## OZn, Mg–Al complex (Mg_Zn–Al_Zn), charge +1, Cs symmetry, local vibrational mode: the 2nd highest of 9
HSE06 at r2SCAN's lattice results
remark: its lab check passed, but had no case like this
harmonic wavenumber: 698 cm-1

## 4H-SiC [P63mc], Mg on Si's site next to P on C's site, 4H polytype, charge +2, spin 3/2, on the quasi-cubic site of C and the quasi-cubic site of Si, about C3v symmetry, nucleus: Si with 4 C at 1.85 to 1.93 Å, 1.89 Å from the atom with the most spin, mean of 3 alike
PBEsol on HSE06 geometries results
remark: the isotropic part lacks core polarization
isotropic ²⁹Si hyperfine coupling a: 5.21 MHz
axial ²⁹Si hyperfine coupling b (A∥ = a + 2b): -0.63 MHz

## hydroxylated α-cristobalite SiO2(101) (single silanols, 4.9 OH/nm²), reaction O-Zr(C5H5)(OH)2* + H2O → O-Zr(OH)3* + CpH (co-reactant's ligand exchange; following O-H* + ZrCp(NMe2)3 → O-Zr(C5H5)(NMe2)2* + HNMe2 and then O-Zr(C5H5)(NMe2)2* + H2O → O-Zr(C5H5)(NMe2)(OH)* + HNMe2 and then O-Zr(C5H5)(NMe2)(OH)* + H2O → O-Zr(C5H5)(OH)2* + HNMe2; the grafted Zr is bonded to one O of the surface), 1.63 nm² cell
transition-state theory on HSE06-D3(BJ)//r2SCAN+rVV10 results
remark: r2SCAN+rVV10 missed its lab check on barriers; a higher saddle may lie on the way; a lower path may exist
log10 of the rate constant of crossing the barrier in s⁻¹ (from the adsorbed state, 300 °C): 3.9
log10 of the rate constant of crossing the barrier in s⁻¹ (from the adsorbed state, 400 °C): 5.3

## β-Ga2O3, S–Mg complex (S_O–Mg_Ga), in its lowest form at each charge
HSE06 results
remark: the pair may not be bound; not checked against measurements
transition level above the valence band top at a hydrostatic volume change of -1.5% (+1/-1): 2.068 eV
transition level above the valence band top at a hydrostatic volume change of +1.5% (+1/-1): 2.045 eV
transition level above the valence band top at -2% biaxial strain in the (001) plane (+1/-1): 2.060 eV
transition level above the valence band top at +2% biaxial strain in the (001) plane (+1/-1): 1.948 eV
transition level above the valence band top at -1% strain under uniaxial stress along [100] (+1/-1): 2.067 eV
transition level above the valence band top at +1% strain under uniaxial stress along [100] (+1/-1): 2.039 eV

## amorphous oxide of Ga and Zn in the atomic ratio 5:1, O atom (bonded to 2 Ga and 2 Zn; to 2 Ga and 1 Zn without the defect; 3.51 Å from the defect) at an O vacancy holding one H (charge +1; as H on metal; the missing O was bonded to 3 Ga; nearest metals Ga at 1.8 Å, Ga at 1.8 Å, Ga at 2.0 Å, Zn at 2.9 Å and Ga at 3.0 Å)
r2SCAN results
remark: not checked against measurements; a learned potential made the glass; without the cell's charged background, about 0.2 eV higher per unit of positive charge; with the core hole its sign may differ
initial-state O 1s binding-energy shift (relative to its element's mean in the defect-free film): -0.67 eV
initial-state O 1s binding-energy shift (relative to the same atom without the defect): -0.04 eV

## AlN [P63mc], In substituting for Al at an undissociated basal screw dislocation, Burgers vector 1/3⟨11-20⟩, line along ⟨11-20⟩, core structure: shuffle set, in the middle of a six-membered ring, one defect per 12.4 Å of line
r2SCAN results
remark: this method missed its lab check in Si
binding energy to the dislocation (positive if they attract, charge 0): 1.10 eV

## reaction RuCp2* + O* → Ru(Cp)* + cyclo[CH(O)CHCHCHCH]* on Ru(10-15) precovered with 8.9 O per nm², 1.69 nm² cell
RPBE//rev-vdW-DF2 results
remark: the layer rearranges into a higher form than its reference, and a lower one may exist; an adsorbate's ring lies on the surface, and has nearly left its metal; the layer rearranges into a lower form than its reference; the layer has a lower arrangement that the search missed; the barrier may be far too high, as the path may not begin at the reactant's lowest pose; the search may have missed a lower arrangement of the layer; the barrier may be too low, as DFT didn't follow the whole path; a lower path may have been missed; only an estimate, as no saddle converged
activation barrier from the separately adsorbed reactants: 1.16 eV

## Ge(100) 2×1 with both atoms of every dimer bearing one I, etch step Cl2(g) → Cl (on a further I) + Cl (on the site's own Ge), with none of the surface's bonds parted, and I-I formed (the first reaction of Cl2 near the Ge-Ge dimer bond of (*Ge)2(*GeI)GeI), 1.28 nm² cell
transition-state theory on rev-vdW-DF2//r2SCAN+rVV10 results
remark: r2SCAN+rVV10 missed its lab check on barriers; a lower path may exist; another bond may react more easily
log10 of the rate of crossing the barrier in s⁻¹ (from the gas at 1 Torr, per free site, 25 °C): -7.7
log10 of the rate of crossing the barrier in s⁻¹ (from the gas at 1 Torr, per free site, 250 °C): -3.6
log10 of the rate of crossing the barrier in s⁻¹ (from the gas at 1 Torr, per free site, 600 °C): -1.3
log10 of the rate constant of crossing the barrier in s⁻¹ (from the adsorbed state, 25 °C): -2.0
log10 of the rate constant of crossing the barrier in s⁻¹ (from the adsorbed state, 250 °C): 3.8
log10 of the rate constant of crossing the barrier in s⁻¹ (from the adsorbed state, 600 °C): 6.8

## N vacancy near the interface of SiO2 on polar GaN surfaces, 0.7 Å into the GaN from interface 2, the N face, (000-1), of GaN against SiO2, at a site bonded to 3 Ga + 1 Si
HSE06 results
remark: one site in one model
net spin moment (charge state 0): 1 μB
shortest distance across the vacancy, Si-Ga (charge state 0): 2.47 Å
largest Hirshfeld spin of one atom, on Ga (charge state 0): 0.29 μB

## CHCNH2* → CHCNH* + H* on Co/Si-terminated CoSi2(110)
r2SCAN+rVV10//rev-vdW-DF2 results
remark: not checked against measurements
reaction energy (each species adsorbed separately): 0.36 eV

## F-covered monoclinic HfO2(-111), 18.3 F atoms/nm², reaction Hf* + 4 F* + 2 SiBr4(g) → Hf vacancy + HfF2Br2(g) + 2 SiFBr3(g) at a top Hf atom (originally bonded to 6 F; already out on the surface, 6.3 Å from its lattice site), in a rebuilt form of the surface, 1.31 nm² cell
HSE06-D3(BJ)//r2SCAN+rVV10 results
remark: r2SCAN+rVV10 missed its lab check on which materials etch; the surface has many rebuilt forms, and lower ones may exist; the surface is metastable, as it has a lower form
overall reaction energy per atom removed: 1.87 eV

## bilayer of H-MoSTe (Te-Mo-S from the bottom) on H-MoSTe (S-Mo-Te from the bottom) sliding from AbA BcB to AbA CaC stacking, sites lettered from the bottom, anions in capitals
LDA results
remark: not checked against measurements
energy of a shear domain wall (Frenkel-Kontorova model): 0.922 eV/nm
energy of a tensile domain wall (Frenkel-Kontorova model): 1.464 eV/nm
width of a tensile domain wall (Frenkel-Kontorova model): 6.25 nm

## interstitial H near the interface of Al2O3 on cation-terminated In0.5Ga0.5As(001), 0.1 Å into the amorphous Al2O3 from interface 1, the upper cation-terminated (001) face of In0.5Ga0.5As against Al2O3, bonded to 1 O at charge +1, bonded to 1 O at charge -1
HISS results
remark: one site in one model; the H stays a proton, with its electrons on the stack's own atoms; its depth differs with its charge; the same calculation in HSE06 missed its lab check
effective correlation energy U (charge 0): -0.51 eV

## IrO2 [P42/mnm], argon trapped by the iridium vacancy
r2SCAN results
remark: not checked against measurements
log10 of the vacancies per host atom needed to trap half of the Ar (100 °C): -61.8
log10 of the vacancies per host atom needed to trap half of the Ar (400 °C): -34.6
log10 of the vacancies per host atom needed to trap half of the Ar (800 °C): -22.0

## amorphous mixed oxide of indium, gallium and zinc in the atomic proportions 10:1:1, In atom (bonded to 5 O; 3.17 Å from the defect) at interstitial H (charge -1; as H on metal; nearest metals In at 1.8 Å, Zn at 2.2 Å, In at 2.8 Å, In at 3.2 Å and In at 3.2 Å)
r2SCAN results
remark: such values missed their lab check, which had only other elements; a learned potential made the glass; usually not the lowest form at this charge; includes a lasting rearrangement of the glass
quadrupole coupling C_Q of ¹¹⁵In: 241 MHz
field-gradient asymmetry η: 0.40

## reaction H2* → 2 H* on Al/Ni-terminated NiAl(110) precovered with 14.9 H per nm², 0.94 nm² cell
harmonic transition-state theory on optB88-vdW//rev-vdW-DF2 results
remark: the same calculation in rev-vdW-DF2 missed its lab check on clean surfaces' barriers; DFT didn't follow the whole path
log10 of the forward rate constant in s⁻¹ (200 °C): 5.6
log10 of the forward rate constant in s⁻¹ (300 °C): 6.4
log10 of the forward rate constant in s⁻¹ (400 °C): 7.0
log10 of the reaction probability per collision from the gas (300 °C, if the layer doesn't block it): -4.5

## SiH3Cl(ads) → SiH2Cl(ads) + H(ads) on Si-terminated NiSi2(111), CH2CHCH2-precovered at 5.2 nm⁻², 1.15 nm² cell
rev-vdW-DF2 results
remark: the layer has a lower arrangement that the search missed; the surface itself rearranges; the layer rearranges into a higher form than its reference, and a lower one may exist; the search may have missed a lower arrangement of the layer
Si-H distance in the transition state (breaking bond): 1.76 Å
magnitude of the transition state's imaginary frequency (rigid slab): 715 cm-1
net Bader charge on the adsorbate in the transition state: -0.27 e
zero-point correction to the forward barrier: -0.08 eV

## AlSb, C dopant on an Al site, charge -1, no free-carrier scattering
PBEsol (partly with r2SCAN force constants) + T-matrix and Boltzmann transport results
remark: the same calculation in r2SCAN missed its lab check on dopants that give free carriers; the defect's scattering is probably a little low; from a small supercell, whose images affect the defect strongly
lattice thermal conductivity at 300 K (1e17 defects/cm³): 40.7 W/(m K)
lattice thermal conductivity at 300 K (1e18 defects/cm³): 40.5 W/(m K)
lattice thermal conductivity at 300 K (1e19 defects/cm³): 38.0 W/(m K)
lattice thermal conductivity at 300 K (1e20 defects/cm³): 25.8 W/(m K)
lattice thermal conductivity at 300 K (1e21 defects/cm³): 9.75 W/(m K)

## Si on Hf's site near the interface of monoclinic HfO2(001) on amorphous SiO2, 1.3 Å into the monoclinic HfO2 from interface 1, at a site bonded to 7 O
r2SCAN results
remark: one site in one model; a metastable level in HSE06; involves a charge at which the stack's own anions bond to each other; the same calculation in HSE06 missed its lab check
transition level above valence band of monoclinic HfO2 (+2/+1): 0.36 eV

## CH3I* on Pt(111)
r2SCAN+rVV10//rev-vdW-DF2 results
remark: the same calculation in rev-vdW-DF2 missed its lab check
adsorption energy (negative if bound): -1.26 eV
formation energy (against CH4(g), HI(g) and H2(g)): -0.53 eV

## amorphous oxide of Ga and Zn in the atomic ratio 1:2, Zn atom (bonded to 5 O; 4.00 Å from the defect) at interstitial H (charge -1; as H on metal; nearest metals Zn at 1.6 Å, Zn at 1.7 Å, Ga at 2.5 Å, Zn at 2.9 Å and Zn at 2.9 Å)
r2SCAN results
remark: such values missed their lab check; a learned potential made the glass; usually not the lowest form at this charge; includes a lasting rearrangement of the glass; the sign means little, as η is near 1
quadrupole coupling C_Q of ⁶⁷Zn: 30.5 MHz
field-gradient asymmetry η: 0.94

## amorphous InGaZnO4 (bare surface), etch step *GaF + HF(g) → *GaF-F + H (on 1 O), where F is shared with In (HF splitting its H-F bond; once the site has reacted with 1 HF), at a site with one Ga that starts bonded to O at 1.87, O at 1.89, O at 1.90, O at 1.94 and F at 2.20 Å, 1.16 nm² cell
HSE06-D3(BJ)//r2SCAN+rVV10 results
remark: not checked against measurements; a barrierless path may exist; a higher saddle may lie on the way; one patch of a glass that a learned potential made; the product is barely a minimum; the reference surface relaxed to a lower form; the saddle covers only a later part of the step; the saddle covers only part of the step
reverse barrier: -0.02 eV

## TiSi2 deposition via TiI4(g) + 2 SiCl4(g) + 6 H2(g) → TiSi2(s) + 8 HCl(g) + 4 HI(g)
RPBE//rev-vdW-DF2 results
remark: this method missed its lab check, putting depositions too far uphill
electronic reaction energy: 8.30 eV
reaction free energy with each gas at 1 bar (200 °C): 5.91 eV
reaction free energy with each gas at 1 bar (300 °C): 5.43 eV
reaction free energy with each gas at 1 bar (400 °C): 4.96 eV

## gaseous Zr2(C7H17N2O)2(OEt)6 (C7H17N2O has SMILES CN(C)CC([O-])CN(C)C), from the crystal with space group P-1, 2 formula units per primitive cell, hypothetical packing copied from the Ti analogue, an ordered model of a disordered crystal
rev-vdW-DF2 results
dipole moment: 0.43 D
mean Zr-O bond length: 2.072 Å
mean Zr-N bond length: 2.542 Å
mean bridged Zr-Zr distance: 3.590 Å

## 5-atom indium cluster supported on monolayer PtSe2 in the 1T phase, unreacted with the surface
rev-vdW-DF2 results
remark: the same calculation in r2SCAN+rVV10 missed its lab check
energy of the heaped or upright form less the flat-lying form: 0.47 eV

## YAG (Al5O12Y3) [Ia-3d], Ce dopant on an Al site, on the 16a site with 6 O neighbours at a mean 1.92 Å
DD-RSH-CAM results
remark: not checked against measurements
highest stable charge: 1 e

## InAs (space group F-43m) doped with 2.8×10²⁰ cm⁻³ N occupying 1.56% of the As sublattice, periodic array of neutral dopants, at the undoped r2SCAN+rVV10 lattice, no spin-orbit coupling
r2SCAN results
remark: not checked against measurements; the doped cell's gap is inverted; the doped cell is a semimetal
shift of the valence band edge on doping (aligned at the host's cores): -0.014 eV
spectral weight kept by the valence band edge: 97 %
share of the valence band edge on N: 0.6 %
shift of the conduction band edge on doping (aligned at the host's cores): -0.183 eV
spectral weight kept by the conduction band edge: 87 %
share of the conduction band edge on N: 1.9 %

## non-crystalline In2O3, O atom (bonded to 4 In; 3.91 Å from the defect) at interstitial H (charge +1; as a hydroxyl; nearest metals In at 2.4 Å, In at 2.4 Å, In at 2.5 Å, In at 2.7 Å and In at 3.5 Å)
LAK on r2SCAN geometries results
remark: such values missed their lab check; a learned potential made the glass; the structure isn't a minimum in HSE06
quadrupole coupling C_Q of ¹⁷O: -1.38 MHz

## AsGa, C–As complex (C_As–As_Ga), charge 0, C3v symmetry, local vibrational mode: the 2nd highest of 2
RPBE at r2SCAN's lattice results
harmonic wavenumber (64-site cell, one k-point): 454 cm-1

## lone F atom on free-standing monolayer h-BN with a hexagonal hole made by removing the six atoms of one ring, where it lands
r2SCAN+rVV10 results
distance from the sheet's mid-plane: 0.12 Å
Bader charge of F: -0.82 e
magnetic moment in the PAW sphere of F: 0.05 μB
shortest distance from the guest F to the sheet's B: 1.34 Å
largest displacement of an atom of the sheet: 0.32 Å
net spin moment: 1 μB

## Al(CH3CH(CH2)CH3)F fragment adsorbed on the (110) surface of RuAl terminated by both aluminum and ruthenium
r2SCAN+rVV10//rev-vdW-DF2 results
remark: the same calculation in rev-vdW-DF2 missed its lab check; the slab's lower magnetic state isn't used
formation energy (against Al(s), CH4(g), HF(g) and H2(g)): -0.59 eV

## θ-Al2O3 [C2/m], interstitial H next to interstitial H, charge +1, spin 1/2, about C1 symmetry, nucleus: O with 3 Al at 1.78 to 1.92 Å, 2.19 Å from the atom with the most spin
PBEsol on HSE06 geometries results
remark: this charge is never the stable one
isotropic ¹⁷O hyperfine coupling a: -38.1 MHz
axial ¹⁷O hyperfine coupling b (A∥ = a + 2b): -7.43 MHz
quadrupole coupling eQVzz/h of ¹⁷O: 2.74 MHz
net spin on the atom (in its Voronoi cell): 0.045 electrons